Calculated properties

* Mo diffusion along the coincidence interface of Ru(0001) with Ta-terminated WC-type TaN(0001), 16:13 heterointerface supercell, azimuthal angle 13.9°, misfit strain of 2.2% and 2.2% accommodated in TaN: RPBE (remark: the same calculation in r2SCAN missed its lab check; an idealized interface; metastable, as the host can rebuild around the defect) energy of the pair of substitutional Mo and a vacancy on Ru sites above the most stable state of Mo there 1.33 eV